DFT results

When a C atom (bonded to 3 H and Al; one of 2 alike) of intact adsorbed AlMe2Cl on amorphous Si3N4 terminated with 4.3 F and 4.3 NH per nm² (surface concentration Γ = 0.86 nm⁻²) is calculated with HSE06 ΔSCF on r²SCAN+rVV10 geometries (remark: its lab check passed, but had no case like this; one small patch, and a learned potential made the glass; the surface is metastable, as it has a lower form), the C 1s core-level binding energy (CLBE, from the surface's pre-adsorption vacuum level, aligned to one measured peak) is 287.74 eV.
We ran PBEsol ΔSCF on r²SCAN+rVV10 geometries on a C atom (in C2H5Zn; bonded to 2 H, C and Zn) of reacted ZnEt2 (split into C2H5Zn (on Ta) and C2H5 (on Ta)) on adsorbate-free Ta (110) facet (surface concentration Γ = 0.81 nm⁻²) (remark: its lab check passed, but had no case like this; other products may be lower; a charge-transfer final state, so the main line may lie higher) and found that its C 1s core-level binding energy relative to E_F (calibrated against one experimental peak) is 283.28 eV.
When a C atom (in CO; bonded to O, and to Co of the surface; one of 2 alike) of the adsorbed product of the step Co(C5H5)(CO)* → Co(C5H5)* + CO* (earlier: CoCp(CO)2 dissociates at its bond to CO) on adsorbate-free Co (0001) facet (surface concentration Γ = 1.19 nm⁻²) is calculated with r²SCAN ΔSCF on r²SCAN+rVV10 geometries (remark: its lab check passed, but had no case like this; the product may have lower forms), the C 1s core-level binding energy relative to E_F (calibrated against one experimental peak) is 285.77 eV.
We ran r²SCAN ΔSCF on r²SCAN+rVV10 geometries on a C atom (in C2H6Al; bonded to 3 H and Al; one of 2 alike) of reacted AlMe3 (split into C2H6AlBr (with Br from the slab, with no bond to the surface) and CH3 (on Si)) on Si(100)-(2×1):Br with Br–Si–Si–Br dimers (surface concentration Γ = 0.85 nm⁻²) (remark: its lab check passed, but had no case like this; other products may be lower) and found that its C 1s core-level binding energy (CLBE, from the surface's pre-adsorption vacuum level, aligned to one measured peak) is 288.66 eV.
We ran RPBE ΔSCF on r²SCAN+rVV10 geometries on a C atom (in C3NiO3; bonded to O and Ni, and to 3 W of the surface; one of 2 alike) of the adsorbed product of the step Ni(CO)4 → Ni(CO)3* + CO* on adsorbate-free W (110) facet (surface concentration Γ = 0.88 nm⁻²) (remark: its lab check passed, but had no case like this; the product may have lower forms) and found that its C 1s core-level binding energy relative to E_F (calibrated against one experimental peak) is 284.65 eV.
When a C atom (bonded to H and 3 F) of intact adsorbed CHF3 on F/a-HfO2 at 6.7 F atoms nm⁻² (surface concentration Γ = 0.84 nm⁻²) is calculated with r²SCAN ΔSCF on r²SCAN+rVV10 geometries (remark: its lab check passed, but had no case like this; one small patch, and a learned potential made the glass; the surface is metastable, as it has a lower form; less sure, as electrons probably drifted into a level that the hole pulls down), the C 1s core-level binding energy (CLBE, from the surface's pre-adsorption vacuum level, aligned to one measured peak) is 298.54 eV.
When a C atom (bonded to 2 H, N and C; one of 2 alike) of intact adsorbed HNEt2 on bare Ru(0001) (coverage 0.99 per nm²) is calculated with r²SCAN ΔSCF on r²SCAN+rVV10 geometries (remark: its lab check passed, but had no case like this), the C 1s core-level binding energy relative to E_F (calibrated against one experimental peak) is 285.60 eV.
When a surface C atom (bonded to 3 H, and to N of the adsorbate; 0.5 Å above the adsorbate-free surface's top heavy atom) beside reacted aniline (split into C7H9N (with CH3 from the slab, with no bond to the surface) and H (on O)) on α-cristobalite SiO2(101) with 4.9 OCH3 per nm² (coverage 0.61 per nm²) is calculated with PBEsol ΔSCF on r²SCAN+rVV10 geometries (remark: its lab check passed, but had no case like this; other products may be lower), the C 1s core-level binding energy (CLBE, from the surface's pre-adsorption vacuum level, aligned to one measured peak) is 290.38 eV.
When a C atom (bonded to 3 H and Si) of intact adsorbed SiMeCl3 on bare Mo(110) (coverage 0.89 per nm²) is calculated with RPBE ΔSCF on r²SCAN+rVV10 geometries (remark: its lab check passed, but had no case like this; at best metastable, as a reacted form is lower), the C 1s core-level binding energy relative to E_F (calibrated against one experimental peak) is 284.99 eV.
We ran r²SCAN ΔSCF on r²SCAN+rVV10 geometries on a C atom (bonded to O and 2 C) of intact adsorbed hexafluoroacetylacetone (enol) on bare AlN(10-10) surface (surface concentration Γ = 1.08 nm⁻²) (remark: its lab check passed, but had no case like this; at best metastable, as a reacted form is lower; less sure, as electrons probably drifted into a level that the hole pulls down) and found that its C 1s core-level binding energy (CLBE, from the surface's pre-adsorption vacuum level, aligned to one measured peak) is 291.81 eV.
We ran HSE06 ΔSCF on r²SCAN+rVV10 geometries on a C atom (bonded to H and 2 C; C-C 1.36 to 1.48 Å) of intact adsorbed Pt(MeCp)Me3 on bare Ge(100), with buckled dimers (p(2×2)) (coverage 0.78 per nm²) (remark: its lab check passed, but had no case like this; partly dissociated, with a bond stretched by over 18%; at best metastable, as a reacted form is lower; less sure, as electrons probably drifted into a level that the hole pulls down) and found that its C 1s core-level binding energy (CLBE, from the surface's pre-adsorption vacuum level, aligned to one measured peak) is 288.90 eV.
We ran HSE06 ΔSCF on r²SCAN+rVV10 geometries on a C atom (in C2H5Zn; bonded to 3 H and C) of reacted ZnEt2 (split into C2H5Zn (on Ge and O) and C2H5 (on Si)) on Si0.5Ge0.5(100), with OH on each dimer's Si and H on its Ge, on alternate sides of the row (coverage 0.82 per nm²) (remark: its lab check passed, but had no case like this; one random arrangement of the alloy; other products may be lower) and found that its C 1s core-level binding energy (CLBE, from the surface's pre-adsorption vacuum level, aligned to one measured peak) is 289.60 eV.
We ran PBEsol ΔSCF on r²SCAN+rVV10 geometries on a C atom (bonded to 3 H and C) of intact adsorbed EtSH on bare (0001)-oriented slab of hexagonal La2O3 (surface concentration Γ = 0.83 nm⁻²) (remark: its lab check passed, but had no case like this; at best metastable, as a reacted form is lower; a little less sure, as it converged slowly) and found that its C 1s core-level binding energy (CLBE, from the surface's pre-adsorption vacuum level, aligned to one measured peak) is 290.00 eV.
When a C atom (in a molecule with no bond to the surface; bonded to H and 2 C) of intact adsorbed 2,2,6,6-tetramethyl-3,5-heptanedione (enol) on hydroxylated α-Al2O3(0001), with 15.3 bridging OH per nm² (coverage 0.73 per nm²) is calculated with HSE06 ΔSCF on r²SCAN+rVV10 geometries (remark: its lab check passed, but had no case like this), the C 1s core-level binding energy (CLBE, from the surface's pre-adsorption vacuum level, aligned to one measured peak) is 289.42 eV.
We ran r²SCAN ΔSCF on r²SCAN+rVV10 geometries on a C atom (in C9H17N2Zr; bonded to H, 2 C and Zr; one of 5 alike) of the adsorbed product of the step O-H* + ZrCp(NMe2)3 → O-Zr(C5H5)(NMe2)2* + HNMe2 on hydroxylated monoclinic ZrO2(001), with 7.5 bridging OH per nm² (coverage 0.93 per nm²) (remark: its lab check passed, but had no case like this; the product may have lower forms) and found that its C 1s core-level binding energy (CLBE, from the surface's pre-adsorption vacuum level, aligned to one measured peak) is 289.49 eV.
We ran r²SCAN ΔSCF on r²SCAN+rVV10 geometries on a C atom (bonded to 3 H and Ga; C-Ga 2.01 Å; one of 2 alike) of intact adsorbed GaMe3 on bare GaAs(110) surface (surface concentration Γ = 0.74 nm⁻²) (remark: its lab check passed, but had no case like this; at best metastable, as a reacted form is lower) and found that its C 1s core-level binding energy (CLBE, from the surface's pre-adsorption vacuum level, aligned to one measured peak) is 288.13 eV.